Computed values

* (100) CdZr surface in #129, thickness t = 9.2 Å: DFT-HSE06 work function 3.38 eV
* ZrInSn in Cmcm, (001) surface, 10.4 Å film: DFT (LDA) work function 4.30 eV
* (100) CuCo₂Ru surface in #119, thickness t = 3.5 Å: rMS-RPBEl work function 4.54 eV
* (100) Co₅V₂Ta surface in #139, thickness t = 3.6 Å: BEEF-vdW work function 4.53 eV
* (110) Cu₃Au surface in #47, thickness t = 4.3 Å: DFT-HSE06 work function 4.90 eV
* Hf2Mn3Fe, (10-10) film, about 12 Å thick (on the ordered crystal's own axes), with Co for the outermost Mn: DFT-PBEsol work function 3.89 eV
* (10-10) AlCrTaC surface in #186, thickness t = 5.1 Å: r²SCAN+SOC work function 4.48 eV
* (110) AlRu₃Nb₂ surface in #123, thickness t = 8.7 Å: DFT-PBEsol work function 4.52 eV
* Mg4RhPd2Au in R-3m, (11-20) surface, 8.9 Å film: DFT-PBEsol work function 4.20 eV
* (110) CsCl-type IrYb surface, thickness t = 6.9 Å: N12 work function 3.31 eV
* (100) Ni₇Si₃ surface in #12, thickness t = 6.0 Å: DFT-r2SCAN work function 4.82 eV
* (001) Fe₄ScP₂ surface in #136, thickness t = 8.8 Å: HISS (remark: doubtful) work function 4.17 eV
* CaMgPd, (100) film, about 14 Å thick, with Sn for the outermost Mg: SG4 work function 3.89 eV
* (100) Cu₃Pt₄W surface in #139, thickness t = 7.8 Å: DFT-PBEsol work function 5.22 eV
* (100) AlRu₃Sc₂ surface in #65, thickness t = 10.8 Å: DFT (LDA) work function 4.56 eV
* (001) NiHf₂C surface in #63, thickness t = 10.1 Å: DFT-r2SCAN work function 3.70 eV
* (110) Pt₅Co₄Fe surface in #47, thickness t = 4.3 Å: DFT-r2SCAN work function 5.05 eV
* 2H-NbTe₂, 2D slab, 2L: r²SCAN+D3(BJ) work function 5.23 eV
* (11-20) CuNiCo₄ surface in #156, thickness t = 7.4 Å: SOGGA work function 4.42 eV
* Pd₂CeSi₂, slab cut parallel to the (100) plane, approx. thickness 8 Å, La instead of the outermost Ce: DFT-PBEsol work function 3.86 eV
* (10-10) Rh₂V₃Ta₃ surface in #155, thickness t = 4.0 Å: r²SCAN+SOC work function 4.13 eV
* In₂Sc₃Se₆, slab cut parallel to the (010) plane, approximately 12 Å thick, indexed in the unit cell of the ordered structure: vdW-DF3-opt2 work function 5.20 eV
* (11-20) In₃Pd₂ surface in #164, thickness t = 6.8 Å: DFT-r2SCAN work function 4.38 eV
* (10-10) AlNiHf surface in #189, thickness t = 5.9 Å: v2-sregTM work function 4.03 eV